Simulation summary

crystal; symmetry; case; functional; remark; density of states N(E) averaged over approximately EF ± 0.2 eV [states/eV per atom]
C54 titanium disilicide; -; (100) facet, d_slab = 5.9 Å; DFT (PBE); -; 0.708
NbW2S5Se; Cm; -; PBE+D3(BJ); -; 0.360
Ru₂Ir; -; (0001) film, ~13 Å thick ({111} of the parent cubic lattice), outermost Ru replaced by Ag; DFT (PBEsol); -; 0.760
RuO2; I41/amd; (110) surface, 6.7 Å film; PW91; -; 0.902
γ-TiCu; P4/nmm; (001) surface, 11.9 Å film; DFT (PBE); -; 1.161
L10 PdAu; -; (110) facet, d_slab = 12.0 Å; DFT-LDA; doubtful; 0.692
TiPtSi₂; Pmn2₁; (100) facet, d_slab = 8.1 Å; DFT (PBE); -; 0.487
ZrTiSi2; Pmn21; (100) surface, 7.4 Å film; r2SCAN+SOC; -; 0.537